* TiN(100) (clean surface), reaction [C4H12NSi]* + Hf(NMe2)4 → NMe2* + [C4H12NSi]Hf(NMe2)3* (Hf(NMe2)4 = tetrakis(dimethylamido)hafnium) at a full inhibitor layer of bis(dimethylamino)dimethylsilane (bound by SiMe2(NMe2)2 → SiC4H12N* + C2H6N*; 1.1 per nm²), less one molecule per cell,, 1.78 nm² slab cell, gas phase at 10 Pa: transition-state theory on rev-vdW-DF2//r2SCAN+rVV10 (remark: not checked against measurements; from a constrained structure, not a true saddle; its electronic state is in doubt; the final products' energy is unknown; with estimated vibrations) log10 of the net rate per site in s⁻¹, ignoring competing reactions (150 °C) -45.1, log10 of the net rate per site in s⁻¹, ignoring competing reactions (250 °C) -34.0, log10 of the net rate per site in s⁻¹, ignoring competing reactions (350 °C) -26.5
* clean ruthenium (0001) surface, reaction Ru(PhEt)(Et-chd) → Ru(PhEt)* + Et-chd* (Ru(PhEt)(Et-chd) = (1-ethyl-1,4-cyclohexadiene)(ethylbenzene)ruthenium) at a full inhibitor layer of butanal (bound by butanal → C4H7O* + ½ H2; 3.8 per nm²), less one molecule per cell,, 1.57 nm² slab cell, gas phase at 10 Pa: transition-state theory on rev-vdW-DF2//r2SCAN+rVV10 (remark: not checked against measurements; a by-product's leaving isn't counted; a spectator ligand has slipped on or left its metal; from a constrained structure, not a true saddle; the inhibitors move aside, over an unknown barrier; with estimated vibrations) log10 of the net rate per site in s⁻¹, ignoring competing reactions (150 °C) -14.5, log10 of the net rate per site in s⁻¹, ignoring competing reactions (250 °C) -11.8, log10 of the net rate per site in s⁻¹, ignoring competing reactions (350 °C) -9.9
* clean tungsten (110) surface, reaction C2H5O* + H2O → EtOH + OH* at a full inhibitor layer of ethanol (bound by EtOH → C2H5O* + ½ H2; 6.7 per nm²), 1.48 nm² slab cell, gas phase at 10 Pa: transition-state theory on rev-vdW-DF2//r2SCAN+rVV10 (remark: r2SCAN+rVV10 missed its lab check on layers' densities and losses; includes a rearrangement of the surface; the loss may only thin the layer) log10 of the net rate per site in s⁻¹, ignoring competing reactions (150 °C) 4.2, log10 of the net rate per site in s⁻¹, ignoring competing reactions (250 °C) 3.6, log10 of the net rate per site in s⁻¹, ignoring competing reactions (350 °C) 3.0, log10 of the net rate per site in s⁻¹, ignoring competing reactions (450 °C) 2.7
* Si(100)-(2×1), with one H on each dimer atom, carrying the product of Si-H* + MoCl5 → Si-MoCl4* + HCl, reaction MoCl4* + H2 → MoHCl3* + HCl, 1.18 nm² cell, gas at 10 Pa: transition-state theory on rev-vdW-DF2//r2SCAN+rVV10 (remark: not checked against measurements) log10 of the net rate per site in s⁻¹, ignoring competing reactions (150 °C) -7.9, log10 of the net rate per site in s⁻¹, ignoring competing reactions (250 °C) -5.9, log10 of the net rate per site in s⁻¹, ignoring competing reactions (350 °C) -4.5, log10 of the net rate per site in s⁻¹, ignoring competing reactions (450 °C) -3.6
* amorphous Al₂O₃ with 7.2×10¹⁴ OH/cm², reaction [CH3O3S]* + MoO2Cl2 → Cl* + [CH3O3S]MoO2Cl at a full inhibitor layer of methanesulfonic acid (bound by MeSO3H + OH* → CH3SO3* + H2O; 3.6 per nm²), 1.11 nm² slab cell, gas phase at 10 Pa: transition-state theory on ωB97M-V//r2SCAN+rVV10 (remark: not checked against measurements; from a constrained structure, not a true saddle; one patch of a glass that a learned potential made; the slab has a lower form; the true top may be higher; with estimated vibrations) log10 of the net rate per site in s⁻¹, ignoring competing reactions (250 °C) -3.8, log10 of the net rate per site in s⁻¹, ignoring competing reactions (400 °C) -2.1, log10 of the net rate per site in s⁻¹, ignoring competing reactions (550 °C) -1.4
* amorphous Si₃N₄ surface with 4.3 NH₂ nm⁻² and 4.3 NH nm⁻², reaction N-H* + HfCl4 → N-HfCl3* + HCl at a full inhibitor layer of methanesulfonic acid (bound by MeSO3H + NH2* → CH3SO3* + NH3; 3.4 per nm²), 1.16 nm² slab cell, gas phase at 10 Pa: transition-state theory on HSE06-D3(BJ)//r2SCAN+rVV10 (remark: not checked against measurements; its edge-sharing tetrahedra may be unusually reactive; one patch of a glass that a learned potential made; the slab has a lower form; with estimated vibrations) log10 of the net rate per site in s⁻¹, ignoring competing reactions (150 °C) -13.4, log10 of the net rate per site in s⁻¹, ignoring competing reactions (250 °C) -8.4, log10 of the net rate per site in s⁻¹, ignoring competing reactions (350 °C) -6.2
* methylated amorphous SiO2 (a model of SiOCH), with 2.8 Si-CH3 and 1.4 OH per nm², reaction O-[C3H9Si]* + Ru(EtCp)2 → O-Ru(EtCp)* + [C3H9Si]EtCp (Ru(EtCp)2 = bis(ethylcyclopentadienyl)ruthenium) at a full inhibitor layer of hexamethyldisilazane (bound by SiMe3(NHSiMe3) + H* → SiC3H9* + SiC3H11N; 0.7 per nm²), 1.45 nm² cell, gas at 10 Pa: transition-state theory on rev-vdW-DF2//r2SCAN+rVV10 (remark: not checked against measurements; from a constrained structure, not a true saddle; one patch of a glass that a learned potential made; the final products' energy is unknown; the slab may have a lower form; with estimated vibrations) log10 of the net rate per site in s⁻¹, ignoring competing reactions (150 °C) -45.4, log10 of the net rate per site in s⁻¹, ignoring competing reactions (250 °C) -36.9, log10 of the net rate per site in s⁻¹, ignoring competing reactions (350 °C) -31.2
* a-WO₃ with 4.1 OH/nm² (W native oxide model), reaction OH* + H2 → H* + H2O, 1.46 nm² slab cell, gas phase at 10 Pa: transition-state theory on r2SCAN+rVV10 (remark: this method missed its lab check on barriers; an upper limit; from a constrained structure, not a true saddle; one patch of a glass that a learned potential made; with estimated vibrations) log10 of the net rate per site in s⁻¹, ignoring competing reactions (150 °C) -15.3, log10 of the net rate per site in s⁻¹, ignoring competing reactions (250 °C) -11.6, log10 of the net rate per site in s⁻¹, ignoring competing reactions (350 °C) -9.1, log10 of the net rate per site in s⁻¹, ignoring competing reactions (450 °C) -7.3
* amorphous HfO₂ with 6.7×10¹⁴ OH/cm², reaction Mo(CO)6 → Mo(CO)5* + CO, 1.19 nm² slab cell, gas phase at 10 Pa: transition-state theory on HSE06-D3(BJ)//r2SCAN+rVV10 (remark: r2SCAN+rVV10 missed its lab check on sticking probabilities; one patch of a glass that a learned potential made) log10 of the net rate per site in s⁻¹, ignoring competing reactions (150 °C) -3.9, log10 of the net rate per site in s⁻¹, ignoring competing reactions (250 °C) -3.2, log10 of the net rate per site in s⁻¹, ignoring competing reactions (350 °C) -2.7, log10 of the net rate per site in s⁻¹, ignoring competing reactions (450 °C) -2.3
* clean copper (111) surface, reaction MoO2Cl2 → MoO2Cl* + Cl* at a full inhibitor layer of acetic acid (bound by AcOH → C2H3O2* + ½ H2; 6.7 per nm²), less one molecule per cell,, 1.48 nm² slab cell, gas phase at 10 Pa: transition-state theory on rev-vdW-DF2//r2SCAN+rVV10 (remark: not checked against measurements; from a constrained structure, not a true saddle; the inhibitors move aside, over an unknown barrier; the product can fall back, so it assumes a further step that takes 1 s; the top may be a constrained point on the way into the layer; with estimated vibrations) log10 of the net rate per site in s⁻¹, ignoring competing reactions (250 °C) -6.1, log10 of the net rate per site in s⁻¹, ignoring competing reactions (400 °C) -7.6, log10 of the net rate per site in s⁻¹, ignoring competing reactions (550 °C) -8.5
* amorphous Ta₂O₅ with 4.7×10¹⁴ OH/cm², reaction O-H* + Ru(tmm)(CO)3 → O-Ru(CO)3(tmm·H)* (Ru(tmm)(CO)3 = tricarbonyl(trimethylenemethane)ruthenium) at a full inhibitor layer of bis(dimethylamino)dimethylsilane (bound by SiMe2(NMe2)2 + H* → SiC4H12N* + C2H7N; 3.1 per nm²), less one molecule per cell,, 1.27 nm² slab cell, gas phase at 10 Pa: transition-state theory on optB88-vdW//r2SCAN+rVV10 (remark: not checked against measurements; from a constrained structure, not a true saddle; one patch of a glass that a learned potential made; the product can fall back, so it assumes a further step that takes 1 s; the slab has a lower form; with estimated vibrations) log10 of the net rate per site in s⁻¹, ignoring competing reactions (150 °C) -9.8, log10 of the net rate per site in s⁻¹, ignoring competing reactions (250 °C) -10.7, log10 of the net rate per site in s⁻¹, ignoring competing reactions (350 °C) -11.3
* clean molybdenum (110) surface, reaction OctPO3H2 → C8H18O3P* + H* (by C-H scission; OctPO3H2 = octylphosphonic acid), 1.54 nm² slab cell, gas phase at 10 Pa: transition-state theory on r2SCAN+rVV10 (remark: this method missed its lab check on sticking probabilities; crowded by its periodic images; with estimated vibrations) log10 of the net rate per site in s⁻¹, ignoring competing reactions (150 °C) 4.2, log10 of the net rate per site in s⁻¹, ignoring competing reactions (250 °C) 4.2, log10 of the net rate per site in s⁻¹, ignoring competing reactions (350 °C) 4.2, log10 of the net rate per site in s⁻¹, ignoring competing reactions (450 °C) 4.1
* AlN(0001) with every outermost Al atom capped, 75% by NH₂ and 25% by NH₃, reaction N-H* + HfCp2Cl2 → N-Hf(C5H5)Cl2* + CpH (with that N pulled off the surface, so that the unit has no bond to the surface; HfCp2Cl2 = dichlorobis(cyclopentadienyl)hafnium), 1.00 nm² slab cell, gas phase at 10 Pa: transition-state theory on optB88-vdW//r2SCAN+rVV10 (remark: r2SCAN+rVV10 missed its lab check on sticking probabilities; a higher saddle may lie on the way; a lower path may exist; a product has no bond to the surface, and might desorb; the polar slab has an unscreened field; with estimated vibrations) log10 of the net rate per site in s⁻¹, ignoring competing reactions (150 °C) -23.3, log10 of the net rate per site in s⁻¹, ignoring competing reactions (250 °C) -19.1, log10 of the net rate per site in s⁻¹, ignoring competing reactions (350 °C) -16.2, log10 of the net rate per site in s⁻¹, ignoring competing reactions (450 °C) -14.1
* hydroxylated m-ZrO₂(-111) slab carrying 4.5 bridging OH per nm², reaction [C5H13O2Si]* + HfCl4 → Cl* + [C5H13O2Si]HfCl3* at a full inhibitor layer of trimethoxy(propyl)silane (bound by Si(nPr)(OMe)3 + H* → SiC5H13O2* + CH4O; 2.3 per nm²), less one molecule per cell,, 1.33 nm² slab cell, gas phase at 10 Pa: transition-state theory on HSE06-D3(BJ)//r2SCAN+rVV10 (remark: not checked against measurements; other bonds change too; the product can fall back, so it assumes a further step that takes 1 s; with estimated vibrations) log10 of the net rate per site in s⁻¹, ignoring competing reactions (150 °C) -28.3, log10 of the net rate per site in s⁻¹, ignoring competing reactions (250 °C) -21.3, log10 of the net rate per site in s⁻¹, ignoring competing reactions (350 °C) -17.8